Formula & Symmetry & System & Functional & Remark & Formation energy per atom [eV/atom] \\
\hline
In3PAs2 & Imm2 & - & r2SCAN & - & -0.4 \\
ordered Mg0.75Hg0.25Te0.5Se0.5 & Cmm2 & - & WC & - & -0.8 \\
AlCo8NbTi2 & Fmmm & - & r2SCAN & - & -0.1 \\
SnAu8 & I4/mmm & - & PET-OMat-S (machine-learned potential) & - & 0.0 \\
MoTiS4 & Cm & 2D slab, 1 ML & BEEF-vdW & - & -1.0 \\
Tl2PdF6 & P-3m1 & - & HSE06 & - & -1.7 \\
SnIn3Ni2 & Pn-3m & - & LDA & - & -0.1 \\
SnHgTl2Te4 & I-42m & - & WC & doubtful: it includes the strain energy of another functional's geometry & -0.2 \\
SnRhY2 & P21/m & - & TM & doubtful: it includes the strain energy of another functional's geometry & -0.8 \\
TaVC2 & C2/m & - & r2SCAN+SOC & doubtful: it includes the strain energy of another functional's geometry & -0.6 \\
MoV4Ti & Cmmm & - & RPA@r2SCAN & - & 0.0 \\
Y3AsS2 & Immm & - & PBEsol & - & -2.0 \\
Sn2TiS2SeTe3 & P1 & - & HSE06+D3(BJ) & doubtful: it includes the strain energy of another functional's geometry & -0.5 \\
Pt5Co & P4/mmm & - & r2SCAN & doubtful: it includes the strain energy of another functional's geometry & -0.1 \\
ordered Ba0.5Sr0.5PtAl6 & I4/mmm & - & LDA & doubtful: it includes the strain energy of another functional's geometry & -0.5 \\
ordered Ga0.2Al0.8As0.4Sb0.6 & Cm & - & r2SCAN+rVV10 & doubtful: it includes the strain energy of another functional's geometry & -0.3 \\
TiZr2S3Se3 & Cm & - & PET-OMat-S+D3(BJ) (machine-learned potential) & - & -1.4 \\
HfCuP2 & P4/nmm & - & N12 & doubtful: it includes the strain energy of another functional's geometry & -0.9 \\
ZrTeSe4 & C2/m & sheet, 1 layer & r2SCAN+rVV10 & doubtful: it includes the strain energy of another functional's geometry & -0.7 \\
HfGeO4 & P21/c & - & r2SCAN & doubtful & -2.8 \\
ordered Mg0.8Zn0.2S0.2Se0.8 & P1 & - & LDA & - & -1.2 \\
ScBr2I & C2/m & - & optPBE-vdW & doubtful: it includes the strain energy of another functional's geometry & -1.9 \\
Sr4Mg4GaSn3 & Pm & - & HSE06 & doubtful: it includes the strain energy of another functional's geometry & -0.6 \\
MoZrO4 & I41/amd & - & LDA & doubtful: it includes the strain energy of another functional's geometry & -2.9 \\